With r2SCAN+rVV10, we obtain for an unsupported (100) nanosheet comprising 6 cationic layers of orthorhombic Pca21-HfO2 (polar axis along c, 1 O replaced by NH on each surface per 25 Å² cell) (remark: not checked against measurements) a mean cation Bader charge in cation layer 1 (counted from the surface, mean of both faces) of 2.54 e, a mean cation Bader charge in cation layer 2 (counted from the surface, mean of both faces) of 2.66 e and a mean cation Bader charge in cation layer 3 (counted from the surface, mean of both faces) of 2.66 e.

Calculations on a C atom (bonded to N and 2 C; C-N 1.36 Å, C-C 1.40 to 1.41 Å) of intact adsorbed benzotriazole on bare α-Al2O3 (0001) substrate (adsorbed at an areal density of 0.73/nm²) with r2SCAN on r2SCAN+rVV10 geometries yield a Bader charge of C (ground state) of 0.44 e, a Bader charge of C (with the core hole, counting its charge) of -0.80 e and an adsorbate's gain of Bader electrons with the core hole (which overstates the charge transfer) of 0.09.

Calculations on osmium on the silicon site in β-silicon nitride (overall spin moment 1 μB when the defect charge is -3, 2 μB when it is -4) with r²SCAN (remark: one charge is never the lowest (negative U); the spin is unsure; an unsure charge correction; such barriers missed their lab check, and real ones can be far lower) yield a classical capture barrier from the configuration-coordinate curves (electron capture at charge -3) of 0.01 eV and a Marcus capture barrier (electron capture at charge -3) of 0.00 eV.

With optB88-vdW//r2SCAN+rVV10, we obtain for the reaction C2F3O* → CF3* + CO* at a full inhibitor layer of CF3COOH (bound by CF3COOH → C2OF3* + O* + ½ H2; 3.4 per nm²) on bare tungsten(110) (1.48 nm² of surface per supercell) (remark: r2SCAN+rVV10 missed its lab check on layers' densities and losses; the products may lie far above their lowest places) a reaction energy (to the adsorbed products) of 1.10 eV.

Calculations on the reaction Mg(C5H5)2(g) + NH2* → NH(MgC5H5)* + C5H6(g) (exchange with a surface group; the two bonds swap partners) at a surface Ga atom on otherwise adsorbate-free Al0.25Ga0.75N(10-10) surface (with an H-terminated N neighbour, 1.29 nm² supercell) with RPBE//r2SCAN+rVV10 (remark: not checked against measurements; one random arrangement of the alloy) yield a reaction energy (from the separated reactants to the separated products) of -0.94 eV, a reaction energy (from the separated reactants to the adsorbed products, before desorption) of -0.70 eV and a desorption energy of the gaseous product of -0.24 eV.

With HSE06 on r2SCAN geometries, we obtain for an O atom (bonded to 2 Ga and 1 Zn; 2.65 Å from the defect) at interstitial H (charge -1; as a hydroxyl; nearest metals Zn at 2.4 Å, Zn at 2.4 Å, Zn at 2.5 Å, Ga at 2.8 Å and In at 3.0 Å) in amorphous In-Ga-Zn oxide (In:Ga:Zn = 1:1:2) (remark: such values missed their lab check; a learned potential made the glass; it may ionize in a larger cell; metals trap two of the electrons, and in HSE06 such forms are almost never as stable as charge +1) a quadrupole coupling C_Q of ¹⁷O of -4.19 MHz.

Calculations on the elementary step SiCl3CH3* + * → CH3* + SiCl3* on Si-terminated NiSi2(111) with harmonic transition-state theory on RPBE//rev-vdW-DF2 yield a log10 of the backward rate constant in s⁻¹ (300 °C, per site at unit coverages) of -5.0 and a log10 of the reaction probability per collision from the gas (300 °C) of -19.6.

Calculations on the band of the Si-O stretch of OH bonded to Si (mixed with the motion of the slab's own bonds; one mode per cell) at the reacting site after the step O-HfCl3* + N2H4 → O-HfCl2(NHNH2)* + HCl (earlier: HfCl4 binds at O-H and loses Cl as HCl) on α-cristobalite SiO2(101) with 4.9 single silanols per nm² (1.6 nm² cell) with GGA-PBEsol (remark: such values missed their lab check in r2SCAN+rVV10; the product may have lower forms) yield a harmonic wavenumber of 944 cm-1.

Calculations on an acac overlayer on the mixed Al/Co termination of CoAl(110) (1.6 nm² cell, acac: acetylacetonate) with r2SCAN+rVV10//rev-vdW-DF2 (remark: not checked against measurements; the slab's lower magnetic state isn't used) yield a mean formation energy per adsorbate (1.3 per nm², against CH4(g), H2O(g) and H2(g)) of 3.83 eV and a mean formation energy per adsorbate (4.4 per nm², against CH4(g), H2O(g) and H2(g)) of 5.07 eV.

Calculations on HfCp(NMe2)3 adsorbed on a free monolayer of h-BN (adsorbed without dissociation, 0.74/nm²) with ωB97M-V//r2SCAN+rVV10 (remark: not checked against measurements) yield an adsorption energy (negative if bound) of -0.81 eV.

With harmonic transition-state theory on RPBE//rev-vdW-DF2, we obtain for *CH3C → *CH2C + *H over Ni(111) a log10 of the forward rate constant in s⁻¹ (200 °C) of 1.9, a log10 of the forward rate constant in s⁻¹ (300 °C) of 3.8, a log10 of the forward rate constant in s⁻¹ (400 °C) of 5.1 and a log10 of the backward rate constant in s⁻¹ (300 °C, per site at unit coverages) of 7.2.

Calculations on Si–O bond cleavage in Si(OSiH3)F2-OSiH3 (a cluster model of SiO2) by HF in aqueous solution (no further explicit waters, etchant at 1 mol/L, associative path) with DLPNO-CCSD(T)/CBS//B3LYP-D4 plus ωB97M-V/SMD solvation (remark: this method missed its lab check; the change with temperature is unreliable) yield a log10 of the Eyring rate per bond in s⁻¹ (80 °C, 1 mol/L of etchant) of -6.1.

Calculations on titanium on the tungsten site in 2H-tungsten diselenide (2H polytype, at the measured lattice, charge -2, atom: Se with 1 Ti at 2.52 Å and 2 W at 2.53 Å, 2.5 Å from the defect) with PBEsol ΔSCF on r2SCAN geometries (remark: such values missed their lab check, which had only other elements) yield a core-level Se 3d binding-energy shift (relative to the perfect crystal) of -1.18 eV.

With B2GP-PLYP-D3(BJ)//ωB97X-D3(BJ), we obtain for the dipolar dissociation (DD) channel e⁻ + BiF5 → F⁻ + [BiF4]⁺ + e⁻ (gas phase) (remark: not checked against measurements) a thermochemical threshold energy at 0 K of 10.43 eV.

With ωB97M-V//ωB97X-D3(BJ), we obtain for the Se(NH2) + Br⁻ channel of DEA to gaseous SeBr(NH2) (remark: not checked against measurements) a thermochemical threshold energy at 0 K of -1.24 eV.

With HISS, we obtain for the O2 interstitial in amorphous In-Ga oxide with a cation ratio of In:Ga = 1:1 (at a void-edge site hosting molecular O2 (S = 1) at q = 0, neither O coordinated to a metal) (remark: a learned potential made the glass; not checked against measurements, and a related check on crystals missed; one site in one model) a transition level below conduction band (0/-2) of 1.24 eV, a transition level below conduction band (0/-1) of 1.43 eV and a transition level below conduction band (-1/-2) of 1.05 eV.

Calculations on SnCl4 adsorbed on Ir(111), with a quarter layer of O in fcc hollows (2×2) (coverage 0.98 per nm², intact) with r2SCAN+rVV10 (remark: at best metastable, as a reacted form is lower in r2SCAN+rVV10) yield a deformation energy of the surface of 0.22 eV, a deformation energy of the adsorbate of 2.48 eV, an interaction energy of the deformed adsorbate and surface of -5.28 eV, a nonlocal dispersion term of the adsorption energy of -0.81 eV, a zero-point energy change on adsorption of 0.02 eV and a highest harmonic wavenumber of the adsorbate of 371 cm-1.

With r²SCAN, we obtain for B on Si's site next to B on Si's site in 4H-SiC (P63mc) (in its lowest form at each charge) (remark: not checked against measurements) a relaxation volume (charge 0) of -9.7 Å³, a slope of the formation energy with tensile biaxial strain in the (001) plane (charge 0) of 248 meV/%, a slope of the formation energy with tensile strain under uniaxial stress along [100] (charge 0, minimum over orientations) of 63 meV/% and a slope of the formation energy with tensile strain under uniaxial stress along [100] (charge 0, maximum over orientations) of 131 meV/%.

With r2SCAN+rVV10, we obtain for wurtzite AlN with Mg on 4.17% of the cation sites and V on 2.08% of the cation sites (stress-free, one quasi-random Al45Mg2VN48 cell, lowest unconstrained path found for polarization reversal in 48 formula units) a volume per cation site (at the transition state) of 21.36 Å³, a c/a ratio (at the transition state) of 1.615 and a computed band gap (at the transition state) of 1.62 eV.

Calculations on the reaction CH2N* → CH2* + N* on Mo(321) with RPBE//rev-vdW-DF2 yield an activation barrier from the adsorbed reactant of 0.68 eV.

With DD-PBE0, we obtain for fluorine incorporated in place of oxygen in an amorphous oxide of In, Ga and Zn in the atomic ratio 4:1:1 (in place of an O atom that was bonded to Ga at 1.85 and 1.87 Å and In at 2.13 Å, Fermi level at the bottom of the conduction band, with 1/2 F2 and 1/2 O2 as references) (remark: a learned potential made the glass; not checked against measurements; one site in one model; includes a lasting rearrangement of the glass) a formation energy (charge -1) of 2.28 eV.

Calculations on Ca on Si's site paired with one Si vacancy in calcium monosilicide (Cmcm) with r²SCAN (remark: this method missed its lab check on diffusion in compounds; uses lower magnetic states in which it wasn't relaxed) yield an effective formation energy (stoichiometric crystal at 300 °C) of 3.72 eV.

With a mean-field microkinetic model on r2SCAN+rVV10//rev-vdW-DF2 (worse than guessing on published processes), we obtain for thermally driven ALD of Rh on Rh(111) with rhodium 2,4-pentanedionate, Rh(C5H7O2)3, followed by N2O (doses: 10 Pa for 2 s then 100 Pa for 10 s, with 5 s purges, acac: acetylacetonate) (remark: this model missed its lab check; the model has no sink for the precursor's carbon, so any that stays limits growth; the slab's lower magnetic state isn't used; self-limited growth) a net Rh growth per cycle (300 °C) of 0.84 atoms/nm² and a net Rh growth per cycle (400 °C) of 0.97 atoms/nm².

Calculations on CH3C(CH2)CH3 on Al/Sc-terminated Al3Sc(111) with rev-vdW-DF2 yield a longest C-C bond length within the adsorbate of 1.50 Å.

With RPBE//rev-vdW-DF2, we obtain for *CH2C(O)CHC(C)O → *CH2C(O)CHCC + *O over Ru(10-11) (remark: not checked against measurements) a reaction energy (each species adsorbed separately) of -0.86 eV.

Calculations on the recoil ejection of F from the surface of Si(111) with one chemisorbed fluorine atom on every atop site (T = 0 K, cell area A = 1.15 nm², outward recoil ⊥ surface, outermost F bound to 1 surface Si) with HSE06 on r2SCAN geometries (remark: the same calculation in r2SCAN missed its lab check on differences between elements' cohesive energies) yield a frozen-atom removal energy (to take neutral F far away with every atom frozen) of 5.60 eV.

Calculations on an O vacancy at the 180° domain wall on (21-30) in wurtzite ZnO (IDB* domain wall, kink-to-kink distance 2½ cells, step carried by the kinks already present, charge state q = +2, planar defect density of 1 per 89 Å² of wall) with HSE06 on r2SCAN+rVV10 geometries (remark: not checked against measurements; uncorrected for its images' field, which can attract the wall) yield a barrier for the wall to step through the defect (easier direction) of 0.216 eV, a barrier for the wall to step through the defect (harder direction) of 0.218 eV, a highest overall climb for the wall to pass the defect (easier direction) of 0.720 eV and a highest overall climb for the wall to pass the defect (harder direction) of 0.808 eV.

Calculations on the gas-phase reaction As(OMe)3 + H2O → As(OH)(OMe)2 + MeOH with ωB97M(2)//PBE0-D3(BJ) (remark: not checked against measurements) yield a reaction enthalpy at 298 K of 1.4 kJ/mol.

Calculations on F⁻-induced Si–Si bond scission in the silicon model cluster SiH2(OH)–SiF3 in water (associative attack at 1 molar etchant, with 3 more water molecules included explicitly) with LC-ωPBE-D3(BJ)/SMD//B3LYP-D4 (remark: this method missed its lab check) yield a Gibbs energy of the reactant complex relative to the separated reactants (25 °C) of 22.1 kJ/mol, a Gibbs energy of the first transition state relative to the separated reactants (Si-F forms, 25 °C) of 36.3 kJ/mol, a Gibbs energy of the first intermediate relative to the separated reactants (adduct, 25 °C) of 10.3 kJ/mol, a Gibbs energy of the second transition state relative to the separated reactants (Si-Si breaks, 25 °C) of 24.2 kJ/mol, a Gibbs energy of the second intermediate relative to the separated reactants (with the bond broken and a new group on the center, 25 °C) of 23.5 kJ/mol and a Gibbs energy of the third intermediate relative to the separated reactants (with the bond broken and a new group on the center, 25 °C) of 30.0 kJ/mol.

Calculations on 2-atom In cluster on the Cu(100) surface (lowest total energy among the structures sampled, no cluster-surface reaction) with r2SCAN+rVV10 (remark: this method missed its lab check) yield a binding energy per atom against isolated adatoms (positive if bound) of 0.02 eV, an energy to detach one atom as an isolated adatom of 0.03 eV and a binding energy per atom against free atoms (positive if bound) of 3.14 eV.

With binary-encounter-Bethe (BEB) theory on Hartree-Fock orbitals with an ωB97M-V threshold, we obtain for gaseous InFI2 (name: fluorodiiodoindium) (remark: not checked against measurements) an electron-impact ionization rate coefficient (Maxwellian electrons, kT = 2 eV) of 4.9e-16 m³/s, an electron-impact ionization rate coefficient (Maxwellian electrons, kT = 3 eV) of 3.9e-15 m³/s, an electron-impact ionization rate coefficient (Maxwellian electrons, kT = 5 eV) of 2.4e-14 m³/s and an electron-impact ionization rate coefficient (Maxwellian electrons, kT = 10 eV) of 1.1e-13 m³/s.

Calculations on the reaction Zr(hfac)* + F* + Hhfac(g) → Zr(hfac)2* + HF(g) at a top Zr atom (originally bonded to 6 F) on β-ZrF4(100) surface (periodic surface cell, 1.54 nm² in area) with r2SCAN+rVV10 (remark: not checked against measurements; crowded by its periodic images) yield a reaction energy of the ligand's uptake of 0.16 eV.